Formula, Space group, Case, Functional, Remark, Result
AlCrF6, R-3, at 600 K, r²SCAN+U, -, cubic-to-harmonic force ratio in percent at classical thermal displacements 22; 4ph percentage of the scattering rate of heat-carrying modes 12; Wigner coherence term as a percentage of total κL 9
BaMg2Hf2O7, I4/mmm, at T = 300 K, r2SCAN, -, κL 4.0 W m⁻¹ K⁻¹; monoisotopic lattice thermal conductivity 4.0 W m⁻¹ K⁻¹; lattice thermal conductivity of a polycrystal with 100 nm grains 3.2 W m⁻¹ K⁻¹; thermal diffusivity due to phonons 1.5 mm²/s; CV/V 2.60 MJ/(m³ K); heat-capacity-weighted anharmonic linewidth-to-frequency ratio in percent 4.2
Ba6ZnRu2O12, C2/m, -, r2SCAN, -, energy above hull (E_hull) 0.0 meV per atom; cohesive energy Ec 5.24 eV per atom; D_calc 6.49 g/cm^3
K2PtI4Cl2, C2/m, -, r²SCAN+rVV10, -, energy above hull (E_hull) 37 meV per atom; cohesive energy Ec 2.90 eV per atom; D_calc 4.71 g/cm^3; heat of formation with spin-orbit effects included -1.065 eV per atom
VP2O7, C2/c, at T = 300 K, r²SCAN+U, -, cubic-to-harmonic force ratio in percent at classical thermal displacements 13; 4ph percentage of the scattering rate of heat-carrying modes 9; Wigner coherence term as a percentage of total κL 4
TlAs2O6, P-31m, at T = 600 K, r2SCAN, -, "a-axis phonon thermal conductivity κph 4.2 W m⁻¹ K⁻¹; κL,b 4.2 W m⁻¹ K⁻¹; κL,c 0.57 W m⁻¹ K⁻¹"
BaCaMgSbP, Cmc2_1, -, r²SCAN+SOC, "The undoped crystal's own electrons and holes change the coefficient by 10 μV/K or more up to 10¹⁸ per cm³ at 900 K, and the second set's often at heavier doping and lower temperature too. Those values hang on the gap, and on giving electrons and holes the same relaxation time. r2SCAN usually makes a gap too narrow. HSE06 gives these bands a gap of 1.19 eV", thermoelectric power of the undoped crystal at 600 K -251 μV/K; thermoelectric power of the undoped crystal at 900 K -182 μV/K
Ba2ZnGe2O7, P-421m, at 600 K, r2SCAN, -, median MFP of heat-carrying phonons 17 nm; median group velocity vg of the heat carriers 2.3 km/s; median phonon lifetime (heat-carrying modes) 5.8 ps
Y2ZrO5, Pnma, holes, r²SCAN+SOC, -, Seebeck coefficient at 900 K and a carrier concentration of 1e+18 cm⁻³ 759 μV/K; Seebeck coefficient at 900 K and a carrier concentration of 1e+19 cm⁻³ 561 μV/K; Seebeck coefficient at 900 K and a carrier concentration of 1e+20 cm⁻³ 365 μV/K; Seebeck coefficient at 900 K and a carrier concentration of 1e+21 cm⁻³ 182 μV/K
ZrOTe, P4/nmm, holes, HSE06+SOC, -, Seebeck coefficient at 900 K and a carrier concentration of 1e+18 cm⁻³ 588 μV/K; Seebeck coefficient at 900 K and a carrier concentration of 1e+19 cm⁻³ 457 μV/K; Seebeck coefficient at 900 K and a carrier concentration of 1e+20 cm⁻³ 276 μV/K; Seebeck coefficient at 900 K and a carrier concentration of 1e+21 cm⁻³ 130 μV/K
C6H5O3PSn, Cc, holes, r²SCAN+SOC, "The holes are so heavy that they may hop rather than move in bands, which the calculation assumes", Seebeck coefficient at 600 K and a carrier concentration of 1e+18 cm⁻³ 778 μV/K; Seebeck coefficient at 600 K and a carrier concentration of 1e+19 cm⁻³ 580 μV/K; Seebeck coefficient at 600 K and a carrier concentration of 1e+20 cm⁻³ 381 μV/K; Seebeck coefficient at 600 K and a carrier concentration of 1e+21 cm⁻³ 182 μV/K
BaMgO2, Cmcm, -, r2SCAN, -, electron Fröhlich parameter αe 2.91; polaron binding energy for electrons 148 meV; electron polaron effective mass 1.1 m_0; hole Fröhlich parameter αh 5.17; polaron binding energy for holes 270 meV; ⟨ħω_LO⟩ 49 meV
TlAcI, R-3m, at T = 300 K, r²SCAN+rVV10, -, frequency below which phonons contribute 50% of κL 27 cm-1; frequency below which phonons contribute 90% of κL 85 cm-1
AgIn3P2Se2, P-4m2, at 300 K, r²SCAN+rVV10, -, phonon frequency at 50% of cumulative κ_lat (grain size 100 nm) 62 cm-1; phonon frequency at 90% of cumulative κ_lat (grain size 100 nm) 133 cm-1
RbBeI3, C2/m, -, r²SCAN+rVV10, -, averaged Rb self-IFC 16 N/m; averaged Be self-IFC 92 N/m; averaged I self-IFC 59 N/m
Zn3BeS4, R3m, -, r2SCAN, without LO-TO splitting, highest-frequency Γ mode without LO–TO splitting 594 cm-1